## gas-phase dissociation Rh(Me-amd)(CO)⁺ → Rh(Me-amd) + CO⁺, Me-amd: N,N'-dimethylacetamidinato
ωB97M-V//ωB97X-D3(BJ) results
remark: not checked against measurements; a ground state's spin is unsure
ΔE_diss(0 K): 9.54 eV

## amorphous InGaZnO4, O atom (bonded to 3 Ga; 2.42 Å from the defect) at an O vacancy holding one H (charge -1; as H on metal; the missing O was bonded to 1 In, 2 Ga and 1 Zn; nearest metals Ga at 2.0 Å, Zn at 2.0 Å, Ga at 2.2 Å, In at 2.4 Å and Zn at 3.3 Å)
LAK on r²SCAN geometries results
remark: such values missed their lab check; a learned potential made the glass; it may ionize in a larger cell; metals trap two of the electrons, and in HSE06 such forms are almost never as stable as charge +1
¹⁷O quadrupolar coupling constant C_Q: 4.80 MHz

## cubic ruthenium aluminide (Pm-3m), off-center substitutional C at the Al site
PBEsol + defect scattering theory results
remark: not checked against measurements
dρ_0/dc (c → 0): 4.98 μΩ cm per at.%

## hydroxylated cubic bixbyite In2O3(111) with 3.4 bridging OH groups per nm², reaction O-H* + ZnCl2 → O-ZnCl* + HCl (first ligand exchange), 1.78 nm² cell
transition-state theory on HSE06-D3(BJ)//r²SCAN+rVV10 results
remark: r2SCAN+rVV10 missed its lab check on barriers; the products lie above the transition state
log₁₀ of the first-order rate constant for reaction from the adsorbed state, in s⁻¹, at 100 °C: -16.0
log₁₀ of the first-order rate constant for reaction from the adsorbed state, in s⁻¹, at 200 °C: -9.6
log₁₀ of the first-order rate constant for reaction from the adsorbed state, in s⁻¹, at 300 °C: -5.5
log₁₀ of the first-order rate constant for reaction from the adsorbed state, in s⁻¹, at 400 °C: -2.6

## gas-phase electron-impact dissociative ionization WOCl4(AsH3) + e⁻ → AsH3⁺ + WOCl4 + 2e⁻
r²SCAN-D4//ωB97X-D3(BJ) results
remark: not checked against measurements
thermochemical threshold at 0 K: 9.99 eV

## CH3C-covered Ir(211), 1.09 nm² cell
r²SCAN+rVV10//rev-vdW-DF2 results
remark: a forced packing, past saturation
integral formation energy per adsorbate at 12.8 nm⁻², CH4(g)/H2(g) references: 2.18 eV

## the gas-phase dissociation IrCp(chd) → Ir(chd) + Cp, chd: 1,3-cyclohexadiene
ωB97M-V//ωB97X-D3(BJ) results
remark: not checked against measurements
bond strength (BDE, 0 K): 5.57 eV

## the reaction CoHCl* → CoCl* + H* on Co(0001)
harmonic transition-state theory on RPBE//rev-vdW-DF2 results
lg(k_fwd/s⁻¹) at 200 °C: 11.5
lg(k_fwd/s⁻¹) at 300 °C: 11.8
lg(k_fwd/s⁻¹) at 400 °C: 12.1
log10 of the reverse rate coefficient in s⁻¹ per surface site at 300 °C, for unit coverages of the reacting species: 8.8

## Ir6/Rh(111), lowest heaped or upright form
DFT-PBEsol results
minimum Ir–Ir distance within the cluster: 2.45 angstrom
d_min(Rh_surf): 2.49 angstrom
overall charge state of the cluster from Bader charge analysis: -0.20 e
cluster-projected net spin moment, Hirshfeld scheme: 0.0 μ_B
adhesion energy relative to the free cluster frozen in its supported geometry (positive = bound): 16.07 eV

## amorphous oxide with a metal composition of In:Ga:Zn = 1:3:6, Zn atom (neighbours O at 1.95, 1.96, 1.96 and 2.13 Å; nearest metal Ga at 2.88 Å; 3.63 Å from the defect) at an O vacancy (charge +1; the missing O was bonded to 1 In, 2 Ga and 1 Zn; nearest metals Ga at 1.7 Å, Zn at 1.9 Å, In at 2.5 Å, Ga at 2.7 Å and Ga at 3.0 Å)
HSE06 on r²SCAN geometries results
remark: not checked against measurements; a learned potential made the glass; it may ionize in a larger cell; the isotropic part lacks core polarization; this form is never the stable one in HSE06
⁶⁷Zn isotropic hyperfine parameter A_iso: 33.0 MHz
smallest-magnitude ⁶⁷Zn A-tensor principal component: 32.2 MHz
intermediate-magnitude ⁶⁷Zn A-tensor principal component: 32.5 MHz
⁶⁷Zn hyperfine coupling Azz (largest-magnitude principal value): 34.3 MHz

## a-In-Zn-O (cation ratio In:Zn = 1:2), In atom (bonded to 6 O; 3.66 Å from the defect) at an O vacancy holding one H (charge +1; as H on metal; the missing O was bonded to 2 In and 2 Zn; nearest metals Zn at 1.9 Å, In at 2.1 Å, In at 2.3 Å, Zn at 2.9 Å and Zn at 3.5 Å)
HSE06 on r²SCAN geometries results
remark: such values missed their lab check, which had only other elements; a learned potential made the glass
¹¹⁵In quadrupolar coupling constant C_Q: 294 MHz

## Si3Ge (P-4m2) with P on 2.08% of the Si sites (7.5×10²⁰ cm⁻³), ordered alloy, periodic array of neutral dopants, site beside 4 Si, at the undoped r2SCAN lattice, site symmetry -42m, no spin-orbit coupling
LAK on r²SCAN geometries results
remark: not checked against measurements; another form is close in energy, and other methods may prefer it
EV(doped) − EV(undoped) with the host cores aligned: -0.056 eV
VBM spectral weight: 99 %
P character at the top of the valence band: 1.3 %
doping-induced conduction band edge shift (aligned at the host cores): -0.027 eV
band-unfolding weight of the CBM state: 99 %
P character of the CBM: 1.2 %

## InCl3⁻ production from (InCl3)2(g) by electron attachment with loss of neutral InCl3
B2GP-PLYP-D3(BJ)//ωB97X-D3(BJ) results
remark: not checked against measurements
thermochemical threshold at 0 K: -1.00 eV

## Y-doped m-Hf0.5Zr0.5O2 (P21/c), 12.5 cat% Y, with 3.12% compensating O vacancies, clamped to the polar phase's (001) plane at -2% biaxial strain, in its own lowest orientation, one quasi-random Hf14Zr14Y4O62 cell
r²SCAN+rVV10 results
mass per unit volume: 7.758 g cm⁻³
effective infrared-active mode frequency: 355 1/cm

## dissociation of AlF2Br⁻ into AlF2⁻ and Br in the gas phase
ωB97M-V//ωB97X-D3(BJ) results
remark: not checked against measurements
ΔE_diss(0 K): 3.26 eV

## BBr3-adsorbed α-cristobalite SiO2 (101) surface, 4.9 single silanol groups/nm², coverage 0.61 per nm², intact
r²SCAN+rVV10 results
closest bonding distance of adsorbate B to surface O: 1.55 angstrom
shortest H···Br hydrogen-bond distance (surface O-H donor): 2.35 angstrom
largest adsorption-induced change in B-Br bond length: 0.120 angstrom